{"compound": "Au₂Ba₂Ge", "space_group": "C2/m", "method": "r2SCAN", "Ge 4p electron count per atom (filled states)": 3.7, "germanium 4p band centre (filled states only, Fermi level at zero) [eV]": -1.91}
{"compound": "Au₃Ir₃RhLa₈", "space_group": "R3̄m", "method": "r2SCAN", "La 5d electron count per atom (filled states)": 2.0, "lanthanum 5d band centre (filled states only, Fermi level at zero) [eV]": -2.43, "La 4f electron count per atom (filled states)": 0.2, "lanthanum 4f band centre (filled states only, Fermi level at zero) [eV]": -2.30, "Rh 4d electron count per atom (filled states)": 8.4, "rhodium 4d band centre (filled states only, Fermi level at zero) [eV]": -2.69}
{"compound": "Rh₂La₂Si", "space_group": "C2/c", "method": "r2SCAN", "La 5d electron count per atom (filled states)": 2.1, "lanthanum 5d band centre (filled states only, Fermi level at zero) [eV]": -2.45, "La 4f electron count per atom (filled states)": 0.2, "lanthanum 4f band centre (filled states only, Fermi level at zero) [eV]": -1.99, "Rh 4d electron count per atom (filled states)": 8.3, "rhodium 4d band centre (filled states only, Fermi level at zero) [eV]": -2.68}
{"compound": "IrTiSi", "space_group": "Pnma", "method": "r2SCAN", "Ti 3d electron count per atom (filled states)": 2.9, "titanium 3d band centre (filled states only, Fermi level at zero) [eV]": -2.14, "Ir 5d electron count per atom (filled states)": 8.1, "iridium 5d band centre (filled states only, Fermi level at zero) [eV]": -3.85, "Si 3p electron count per atom (filled states)": 3.0, "silicon 3p band centre (filled states only, Fermi level at zero) [eV]": -4.38}
{"compound": "VNaSi₂O₆", "space_group": "C2/c", "method": "r2SCAN+U", "V 3d electron count per atom (filled states)": 3.1, "mean energy of the filled vanadium 3d states measured from the valence band edge [eV]": -2.14, "Si 3p electron count per atom (filled states)": 0.9, "mean energy of the filled silicon 3p states measured from the valence band edge [eV]": -6.26, "O 2p electron count per atom (filled states)": 5.2, "mean energy of the filled oxygen 2p states measured from the valence band edge [eV]": -4.45}
{"compound": "Al₅Rh", "space_group": "I4/mcm", "method": "r2SCAN", "Rh 4d electron count per atom (filled states)": 8.5, "rhodium 4d band centre (filled states only, Fermi level at zero) [eV]": -3.68, "Al 3p electron count per atom (filled states)": 2.1, "aluminum 3p band centre (filled states only, Fermi level at zero) [eV]": -3.82}
{"compound": "Y₆Ge₂SiTe₃", "space_group": "C2/m", "method": "r2SCAN+rVV10", "Si 3p electron count per atom (filled states)": 3.3, "silicon 3p band centre (filled states only, Fermi level at zero) [eV]": -1.32, "Te 5s electron count per atom (filled states)": 1.7, "tellurium 5s band centre (filled states only, Fermi level at zero) [eV]": -11.74, "Te 5p electron count per atom (filled states)": 4.6, "tellurium 5p band centre (filled states only, Fermi level at zero) [eV]": -3.39}
{"compound": "BiSbO₃", "space_group": "Pnnm", "method": "r2SCAN+rVV10", "Sb 5p electron count per atom (filled states)": 1.6, "mean energy of the filled antimony 5p states measured from the valence band edge [eV]": -3.02, "O 2p electron count per atom (filled states)": 5.0, "mean energy of the filled oxygen 2p states measured from the valence band edge [eV]": -2.57}
{"compound": "BaBe₂BO₃F₃", "space_group": "P6₃", "method": "r2SCAN", "Ba 5p electron count per atom (filled states)": 5.9, "mean energy of the filled barium 5p states measured from the valence band edge [eV]": -8.78, "B 2p electron count per atom (filled states)": 1.1, "mean energy of the filled boron 2p states measured from the valence band edge [eV]": -4.02, "O 2p electron count per atom (filled states)": 5.0, "mean energy of the filled oxygen 2p states measured from the valence band edge [eV]": -2.63}
{"compound": "HfCu₂Te₂S", "space_group": "C2/m", "method": "r2SCAN", "Cu 3d electron count per atom (filled states)": 9.7, "mean energy of the filled copper 3d states measured from the valence band edge [eV]": -2.95, "Hf 5d electron count per atom (filled states)": 2.9, "Te 5s electron count per atom (filled states)": 1.8, "mean energy of the filled tellurium 5s states measured from the valence band edge [eV]": -11.92, "Te 5p electron count per atom (filled states)": 4.5}
{"compound": "TlCu7S4", "space_group": "P4/n", "method": "r2SCAN", "Tl 6s electron count per atom (filled states)": 1.9, "mean energy of the filled thallium 6s states measured from the valence band edge [eV]": -5.30, "Tl 6p electron count per atom (filled states)": 1.0, "Cu 3d electron count per atom (filled states)": 9.8, "mean energy of the filled copper 3d states measured from the valence band edge [eV]": -2.57, "S 3p electron count per atom (filled states)": 4.9}
{"compound": "Sn₆AuNi", "space_group": "R3̄", "method": "r2SCAN", "Sn 5p electron count per atom (filled states)": 2.4, "tin 5p band centre (filled states only, Fermi level at zero) [eV]": -3.17}